compound & space group & case & theory & remark & result \\
\hline
a-InGaZnO (In:Ga:Zn = 2:1:2) & - & O atom (bonded to 3 In and 1 Zn; 2.97 Å from the defect) at interstitial H (charge -1; as a hydroxyl; nearest metals In at 2.7 Å, Zn at 2.7 Å, Zn at 2.7 Å, Ga at 2.9 Å and Zn at 3.0 Å) & HSE06 on r2SCAN geometries & such values missed their lab check; a learned potential made the glass; metals trap two of the electrons, and in HSE06 such forms are almost never as stable as charge +1; includes a lasting rearrangement of the glass & ¹⁷O quadrupole coupling constant (C_Q) 4.59 MHz \\
intermediate of the proton-transfer (protolysis) reaction PtHF$_5$ + H$_2$ → PtH$_2$F$_4$ + HF in the gas phase & - & triplet, whose only reacting bonds are the old Pt-F and the new H-F & PBE0-D3(BJ)//ωB97X-D3(BJ) & not checked against measurements; a species has a lower, rearranged form; strong spin-orbit coupling is left out & enthalpy relative to the separated reactants at 298 K -127.2 kJ mol⁻¹ \\
MgZnO2 & Pmc21 & Mn on Zn's site, an ordered alloy & hybrid DFT (HSE06) & this method missed its lab check on levels & ZPL energy for electron capture by the +1 charge state 2.25 eV; Franck–Condon shift for electron capture at charge +1 1.37 eV; mean phonon energy ħω for electron capture at q = +1 78 meV; Huang–Rhys factor (lower bound) for electron capture in the +1 charge state 17.6; classical barrier for nonradiative electron capture in the +1 charge state 0.14 eV; luminescence peak if a centre of charge +1 captures an electron radiatively 0.89 eV \\
polar Pca2_1 Hf$_{0.5}$Zr$_{0.5}$O$_2$(001) slab between the (110) faces of two tungsten electrodes shorted together & - & 8 cation planes thick, ordered alloy, bcc W strained to fit the film, single domain, polarization counted from cubic fluorite, with Si in place of all the outermost cations at its top interface, polarized away from the top interface & PBEsol on r2SCAN+rVV10 geometries & not checked against measurements; an interface reacted & electron barrier shift ΔΦ$_e$ at the upper interface (nonstoichiometric minus stoichiometric) 0.31 eV \\
niobium disilicide (NbSi$_2$) & P6$_2$22 & P$_\text{i}$ migration, P kicks out Si and occupies its site en route, parallel to [001], the direction of fastest transport, in 1 bar PH$_3$ + 1 bar H$_2$, dilute-solution approximation, ignoring compound precipitation & PBEsol + harmonic transition-state theory on rescaled r2SCAN geometries and vibrations & not checked against measurements; one saddle of the network is mostly a move of host atoms, with an assumed prefactor & log10 permeability in atoms/(m·s) at 100 °C -24.4; log10 permeability in atoms/(m·s) at 400 °C -3.5; log10 permeability in atoms/(m·s) at 800 °C 6.3 \\
a-InGaZnO (In:Ga:Zn = 1:3:6) & - & O atom (bonded to 2 In and 1 Zn; to 3 In and 1 Zn without the defect; 3.63 Å from the defect) at interstitial H (charge -1; as a hydroxyl; nearest metals Zn at 2.5 Å, Zn at 2.6 Å, In at 2.7 Å, In at 2.8 Å and In at 3.1 Å) & LAK on r2SCAN geometries & such values missed their lab check; a learned potential made the glass; metals trap two of the electrons, and in HSE06 such forms are almost never as stable as charge +1 & ¹⁷O quadrupole coupling constant (C_Q) -3.65 MHz \\
excess Mo atom in borophosphosilicate glass with B/Si = 3/14 and P/Si = 2/14 & - & in charge state +3, E$_F$ = (E$_{VBM}$ + E$_{CBM}$)/2, averaged over the most favourable site per cell & r2SCAN+rVV10 on r2SCAN geometries & not checked against measurements; the glass is a bond-switching model & solution energy relative to bulk Mo 6.50 eV; solution energy with a gas-phase Mo atom as reference 0.52 eV \\
indium phosphide (InP) & - & Pt dopant on an In site, M$_{tot}$ = 2 μ_B at q = +1, M$_{tot}$ = 3 μ_B at q = 0 & HISS & the spin is unsure & ΔQ (+1/0) 2.21 amu^½ Å; largest atom displacement on changing charge state, +1/0 0.11 Å \\
Nb_1 on monolayer WS$_2$ & - & - & transition-state theory on rev-vdW-DF2 with r2SCAN+rVV10's prefactor & the same calculation in r2SCAN+rVV10 missed its lab check on barriers; a closer site of lower spin may have been missed; the adatom is metastable, as it's lower once it enters or rearranges the surface & adatom hop rate per path along the easy diffusion direction at 25 °C 21 s⁻¹; adatom hop rate per path along the easy diffusion direction at 100 °C 4700 s⁻¹; adatom hop rate per path along the easy diffusion direction at 250 °C 2.3e+06 s⁻¹; adatom hop rate per path along the easy diffusion direction at 400 °C 7.2e+07 s⁻¹ \\
magnesium aluminate spinel & - & Sn dopant on an Al site & DD-RSH-CAM & the host's gap may be too wide; this method missed its lab check & transition level ε(-1/+1) measured from the VBM 7.16 eV; transition level ε(-1/+1) measured down from the CBM 2.07 eV; transition level ε(-3/-1) measured from the VBM 8.59 eV; transition level ε(-3/-1) measured down from the CBM 0.65 eV \\
C & Fd-3m & Ag on C's site, charge +1, spin 1, about C3v symmetry, nucleus: C with 4 C at 1.51 to 1.56 Å and 1 Ag at 2.50 Å, 1.51 Å from the atom with the most spin, mean of 3 alike & hybrid DFT (HSE06) & - & A$_{iso}$(¹³C) -8.42 MHz; b(¹³C) (where A∥ = a + 2b) 0.63 MHz; integrated spin magnetization in the atom's Voronoi volume -0.002 electrons; s-orbital spin population in the atom's PAW sphere -0.003 electrons; integrated p spin density inside the atomic PAW sphere -0.008 electrons \\
amorphous InGaZnO4 of low density (5.24 g/cm³) & - & O atom (bonded to 1 In and 2 Zn; 3.72 Å from the defect) at interstitial H (charge +1; as a hydroxyl; nearest metals Zn at 2.5 Å, Zn at 2.6 Å, Ga at 3.3 Å, Zn at 3.4 Å and In at 3.4 Å) & LAK on r2SCAN geometries & such values missed their lab check; a learned potential made the glass; includes a lasting rearrangement of the glass & ¹⁷O quadrupole coupling constant (C_Q) 4.52 MHz \\
4H-silicon carbide & - & Ga-Ga pair (Ga$_\text{Si}$–Ga$_\text{Si}$), charge-state-specific ground-state geometry & DD-r2SCAN & the spin is unsure; not checked against measurements & transition level ε(-1/0) measured from the VBM 0.47 eV; pressure derivative of the (0/-1) level position above the valence-band maximum 3 meV/GPa; ∂(E$_{CBM}$ − ε(0/-1))/∂P 0 meV/GPa \\
zinc-blende GaP & F-43m & N on P's site next to a vacancy of P, charge 0, spin 1/2, about C1 symmetry, nucleus: Ga with 1 N at 2.06 Å and 2 P at 2.44 to 2.45 Å, with the most spin & r2SCAN on HSE06 geometries & this charge is never the stable one; the isotropic part lacks core polarization; in a test radical the isotropic part was over 25% off the all-electron value & isotropic hyperfine parameter a(⁶⁹Ga) 2236 MHz; anisotropic part (A∥ − a$_{iso}$)/2 of the ⁶⁹Ga hyperfine interaction 69.3 MHz \\
monoclinic HfO2 & P21/c & interstitial Ir, charge 0, spin 1/2, about C1 symmetry, nucleus: Hf with 7 O at 2.11 to 2.25 Å and 1 Ir at 2.51 Å, 2.51 Å from the atom with the most spin & DD-PBE0 on HSE06 geometries & this charge is never the stable one & integrated spin magnetization in the atom's Voronoi volume -0.012 electrons \\
rearranged clean β-Si$_3$N$_4$(0001) following N → 3 Br substitution at 1.3 sites/nm² & - & reaction N(surface) + 3/2 Br2(g) → 3 Br(surface) + 1/2 N2(g), 1.50 nm² surface cell & r2SCAN+rVV10 & not checked against measurements; a rebuilt layer, which a real surface needn't reach; its edge-sharing tetrahedra may be unusually reactive & mean ΔE$_{rxn}$ from zero up to this coverage -7.75 eV \\
amorphous In-Ga-O with In:Ga = 1:1 & - & O atom (neighbours Ga at 1.92 Å (which has 5 O), In at 2.08 Å (5 O), In at 2.10 Å (5 O)), defect-free quenched configuration #6, spectral broadening 1 eV, measured ZnO peak used as the energy calibration standard & r2SCAN with a full core hole & such values missed their lab check; a learned potential made the glass & rising-edge energy at 0.25 Mb in the O K-edge absorption spectrum 531.45 eV; O K-edge XAS centroid (528–548 eV) 538.59 eV; oxygen K-edge absorption peak energy (1st of 3 peaks) 533.2 eV; O K-edge XAS peak position (peak 2 of 3) 539.7 eV; O K-edge photoabsorption peak location (no. 3 of 3) 543.4 eV \\
amorphous Si2N2O & - & reaction Si-O + H2S → Si-SH + H-O of one molecule with one Si-O bond, at one 1.63 Å bond picked for a low transition state and for a low product, with the attacked Si bonded to 3 O and 1 N, and the leaving O to 2 Si at an angle of 120° to the bond & r2SCAN on r2SCAN+rVV10 geometries & the same calculation in r2SCAN+rVV10 missed its lab check on reaction energies; a learned potential made the glass; the attacked bond doesn't fully break & energy change on reaction, starting from the free gas and the gas-free glass (negative when favoured) 0.40 eV \\
ordered Mg$_{0.5}$Zn$_{0.5}$Se & P$\bar{4}$m2 & Ca dopant on a Mg site, ordered alloy & r2SCAN+rVV10 & - & QTAIM charge of the Ca atom with the defect in the 0 charge state 1.48 e \\
top-layer SnSSe (S-Sn-Se from the bottom) over bottom-layer GaSe, AbbA BcA stacking & - & stacking listed bottom to top, anions in uppercase, layers strained to a common in-plane lattice constant & r2SCAN+rVV10 & not checked against measurements & VB maximum position w.r.t. the vacuum above the slab (at 0.21 of the Γ→K segment) -5.781 eV; fraction of the VBM probability density in layer 1 from the bottom 91 %; fraction of the VBM probability density in layer 2 from the bottom 9 %; E$_{CBM}$(M) − E$_{vac}$ (top side) -5.083 eV; CBM weight on layer 1 from the bottom 3 %; CBM weight on layer 2 from the bottom 97 % \\
WF$_6$ adsorbate on a hydroxylated monoclinic ZrO$_2$(001) surface with a bridging OH coverage of 7.5 per nm² & - & coverage 0.93 per nm², reacted: split into WOF5 (with O from the surface, on Zr) and F (on Zr), 1 W-F bond opened & rev-vdW-DF2//r2SCAN+rVV10 & not checked against measurements; other products may be lower & energy of reactive adsorption from the gas phase, negative for exothermic adsorption -1.69 eV \\
amorphous In-Zn-O with In:Zn = 1:5 & - & O atom (bonded to 2 In and 2 Zn; 3.66 Å from the defect) at an O vacancy (charge +2; the missing O was bonded to 4 Zn; nearest metals Zn at 1.9 Å, Zn at 2.0 Å, Zn at 2.1 Å, Zn at 2.9 Å and Zn at 3.3 Å) & DFT (r2SCAN) & not checked against measurements; a learned potential made the glass; without the cell's charged background, about 0.2 eV higher per unit of positive charge; with the core hole its sign may differ & initial-state O 1s core-level shift (CLS) from the mean O binding energy in the defect-free film -0.64 eV; initial-state ΔBE(O 1s) vs. the same atom without the defect 0.09 eV \\
p(2×2) buckled-dimer reconstruction of clean Si(100) & - & band of the symmetric N-C stretch of CH3 bonded to N (mixed with the rock of CH3 bonded to N; the higher in wavenumber of 2 such; 2 modes per cell) at the reacting site after the step HfCp(NMe2)3 → Hf(C5H5)(NMe2)2* + NMe2*, cell area 1.2 nm² & r2SCAN+rVV10 & not checked against measurements; the product may have lower forms & surface-normal component of the infrared intensity per cell 37 km/mol \\
boron nitride (BN) & F$\bar{4}$3m & vacancy-H pair (Vac$_\text{B}$–H$_\text{i}$), charge 0, spin 1, about C3v symmetry, nucleus: B with 4 N at 1.53 to 1.58 Å, 1.53 Å from the atom with the most spin, mean of 6 alike & r2SCAN on HSE06 geometries & - & ¹¹B quadrupolar coupling constant C$_Q$ -0.37 MHz; integrated spin magnetization in the atom's Voronoi volume -0.004 electrons \\
magnesium oxide (MgO) & - & Pd dopant on a Mg site, M$_{tot}$ = 1 μ_B at q = +1, M$_{tot}$ = 2 μ_B at q = 0 & hybrid DFT (HSE06) & such values missed their lab check & emission linewidth at 0 K for electron capture by the +1 charge state 0.83 eV \\
amorphous In-Ga-Zn oxide (In:Ga:Zn = 2:3:1) & - & O atom (bonded to 1 In and 2 Ga; 2.97 Å from the defect) at an O vacancy with one H 2.5 Å away (charge -1; as H on metal; the missing O was bonded to 2 Ga and 1 Zn; the metals nearest to the vacant site are Ga at 1.4 Å, Zn at 1.6 Å, Ga at 2.9 Å, Ga at 3.4 Å and Zn at 3.4 Å) & DFT (r2SCAN) & not checked against measurements; a learned potential made the glass; metals trap two of the electrons, and in HSE06 such forms are almost never as stable as charge +1; without the cell's charged background, about 0.2 eV higher per unit of positive charge; with the core hole its sign may differ & initial-state O 1s core-level shift (CLS) from the mean O binding energy in the defect-free film -0.61 eV; initial-state ΔBE(O 1s) vs. the same atom without the defect -0.39 eV \\
bare, unpassivated (0001) surface of the α polymorph of Al$_2$O$_3$ & - & surface O atom (bonded to 3 Al, and to Si of the adsorbate; level with the adsorbate-free surface's top heavy atom) beside intact adsorbed SiH2, surface coverage 0.73 nm⁻² & r2SCAN ΔSCF on r2SCAN+rVV10 geometries & its lab check passed, but had no case like this; at best metastable, as a reacted form is lower & O 1s binding energy (referenced to the vacuum level of the adsorbate-free surface, calibrated to one measured line) 536.42 eV; binding energy offset of the oxygen 1s photoemission peak from the substrate's own peak 1.08 eV; initial-state part of BE(O 1s) − BE(substrate O 1s) 1.08 eV; ΔBE_final(O 1s) vs. substrate peak 0.00 eV \\
amorphous In-Ga-Zn oxide (In:Ga:Zn = 5:1:6) & - & In atom (bonded to 5 O; 3.82 Å from the defect) at an O vacancy with one H 2.5 Å away (charge -1; as H on metal; the missing O was bonded to 2 In and 2 Zn; the metals nearest to the vacant site are In at 1.6 Å, In at 1.9 Å, In at 2.5 Å, Zn at 2.5 Å and Zn at 2.8 Å) & DFT (r2SCAN) & not checked against measurements; a learned potential made the glass; it may ionize in a larger cell; metals trap two of the electrons, and in HSE06 such forms are almost never as stable as charge +1; includes a lasting rearrangement of the glass; without the cell's charged background, about 0.2 eV higher per unit of positive charge; with the core hole its sign may differ & initial-state In 1s core-level shift (CLS) from the mean In binding energy in the defect-free film 0.40 eV; initial-state ΔBE(In 1s) vs. the same atom without the defect 0.12 eV \\
a shorted capacitor of polar (Pca21) ZrO2 (001) between Ti-ended TiN(111) electrodes & - & 8 cation planes thick, rock-salt TiN strained to fit the film, abrupt single-domain model, polarization counted from cubic fluorite, with 1/2 O removed for each outermost cation at its top interface, polarized away from the top interface & PBEsol on r2SCAN+rVV10 geometries & not checked against measurements & through-thickness electric field in the film (positive along P, negative against it) -0.8 MV/cm \\
Co(0001) (clean surface) & - & surface Co atom (bonded to 9 Co, and to In of the adsorbate; level with the adsorbate-free surface's top heavy atom; one of 2 alike) beside reacted InCl3 (split into In (on Co) and 3 × Cl (on Co)), surface coverage 1.19 nm⁻² & r2SCAN ΔSCF on r2SCAN+rVV10 geometries & its lab check passed, but had no case like this; its calibration, in a metal, may not carry over; other products may be lower; about the mean of a spin-split line & Co 2p3/2 core-level binding energy relative to E$_F$ (calibrated against one experimental peak) 778.36 eV \\
isolated iodine adatom on an unsupported 2H-MoSe$_2$ monolayer & - & - & r2SCAN+rVV10+SOC & such values missed their lab check & transition level ε(0/+1) measured from the VBM -0.22 eV; transition level ε(0/+1) measured down from the CBM 1.68 eV; charge-state transition energy E(+1/0) on the absolute vacuum scale -5.70 eV; transition level ε(-1/0) measured from the VBM 0.91 eV; transition level ε(-1/0) measured down from the CBM 0.55 eV; charge-state transition energy E(0/-1) on the absolute vacuum scale -4.57 eV \\
reaction of [VO$_2$(C$_2$H$_4$O$_2$)(H$_2$O)$_3$]⁺ with C$_2$H$_4$O$_2$ in water to give [VO$_2$(C$_2$H$_4$O$_2$)$_2$(H$_2$O)$_2$]⁺ and H$_2$O & - & ligand, in any protonation state: acetate & r2SCAN-D4/SMD//B3LYP-D4 with 12 explicit outer waters & not checked against measurements, and ωB97M-V/SMD's mean absolute error on binding constants is 2.5 log units & logarithmic equilibrium constant log K at 25 °C -3.3 \\